Calculated properties

compound & symmetry & case & functional & result & expt. \\
\hline
cuprokalininite (copper thiochromite) & - & started as Fd-3m & DFT-PBEsol & net magnetic moment μ 0.72 μ_B/atom & saturation moment per atom = 0.71 μB (spinel, approximate value) \\
NaLaZr2O6 & I-42m & -2% biaxial strain in the (001) plane & PET-MAD-S 1.6+D3(BJ) (machine-learned potential) & cell volume per atom 13.0 Å³ per atom & - \\
AlGaNSb & No. 156 & - & DFT (LDA) & computed Eg 0.00 eV & - \\
YSc4N5 & I4/m & - & DFT-r2SCAN & cell volume per atom 12.1 Å³ per atom & - \\